Simulation summary

Within vdW-DF2, SiF4 on Ru(0001) bearing a (2×2) quarter layer of O at hcp sites (adsorbed without dissociation, 0.99/nm²) (remark: not checked against measurements) is found to have an adsorption energy E_ads (negative = exothermic) of -0.30 eV.

Within r2SCAN+rVV10//rev-vdW-DF2, N2 adsorbed on Ir(111) precovered with 7.8 NH per nm² (1.03 nm² cell) (remark: the same calculation in rev-vdW-DF2 missed its lab check on clean surfaces; the layer rearranges into a higher form than its reference, and a lower one may exist) is found to have an E_ads (negative if bound) of -0.60 eV and a change in adsorption energy relative to the clean surface (positive = weaker binding) of 0.17 eV.

H2O precursor or reactant on a fluorinated hexagonal wurtzite ZnO(10-10) surface with 11.9 fluorine atoms per nm² (adsorbed without dissociation, 0.75/nm²) was studied in rev-vdW-DF2//r2SCAN+rVV10 (remark: not checked against measurements; the surface is metastable, as it has a lower form), where its adsorption energy E_ads (negative = exothermic) equals -0.70 eV.

Within r2SCAN+rVV10, InMe3 adsorbed on AlN(0001), with NH2 on three in four of the top Al atoms and NH3 on the rest (adsorbed without dissociation, 1.00/nm²) (remark: not checked against measurements; the slab has an unscreened polarization field) is found to have an adsorption energy E_ads (negative = exothermic) of -0.90 eV.

EtOH adsorbed on bare bixbyite In2O3(111) (coverage 0.56 per nm², intact) was studied in rev-vdW-DF2//r2SCAN+rVV10, where its adsorption energy E_ads (negative = exothermic) equals -1.03 eV.

WCl5 adsorbed on 4H-SiC(0001), with one H on each top Si atom (coverage 1.02 per nm², intact) was studied in HSE06-D3//r2SCAN+rVV10 (remark: not checked against measurements), where its adsorption energy E_ads (negative = exothermic) equals -0.57 eV.

HfCl4 adsorbed on fluorinated rutile TiO2(110) with 5.2 terminal and 5.2 bridging F per nm² (adsorbed without dissociation, 0.87/nm²) was studied in RPBE-D3//r2SCAN+rVV10 (remark: not checked against measurements; depends on the slab's thickness; the surface is metastable, as it has a lower form), where its adsorption energy E_ads (negative = exothermic) equals -0.17 eV.

Within rev-vdW-DF2//r2SCAN+rVV10, ZrCl4/α-cristobalite SiO2(101) with 4.9 F nm⁻² (adsorbed without dissociation, 0.61/nm²) (remark: not checked against measurements) is found to have an adsorption energy E_ads (negative = exothermic) of -0.34 eV.

Within rev-vdW-DF2, GaEt3 adsorbed on bare W(110) (adsorbed without dissociation, 0.88/nm²) (remark: the same calculation in r2SCAN+rVV10 missed its lab check; at best metastable, as a reacted form is lower in r2SCAN+rVV10) is found to have an adsorption energy E_ads (negative = exothermic) of -2.07 eV.

HNEtMe adsorbed on hydroxylated monoclinic HfO2(-111), with 2.3 terminal OH and 2.3 bridging OH per nm² (adsorbed without dissociation, 0.76/nm²) was studied in HSE06-D3//r2SCAN+rVV10 (remark: not checked against measurements), where its adsorption energy E_ads (negative = exothermic) equals -1.55 eV.

Within r2SCAN+rVV10//rev-vdW-DF2, MoCl5 adsorbed on Cl-precovered Mo(110) with 8.0 Cl atoms per nm² (supercell area of 1.12 nm²) (remark: the same calculation in rev-vdW-DF2 missed its lab check on clean surfaces; the layer rearranges into a higher form than its reference, and a lower one may exist; an adsorbed state may be short-lived) is found to have an E_ads (negative if bound) of -1.60 eV.

hexafluorobutadiene adsorbed on bare RuAl(110) (adsorbed without dissociation, 1.00/nm²) was studied in rev-vdW-DF2 (remark: the same calculation in r2SCAN+rVV10 missed its lab check; at best metastable, as a reacted form is lower in r2SCAN+rVV10), where its adsorption energy E_ads (negative = exothermic) equals -2.45 eV.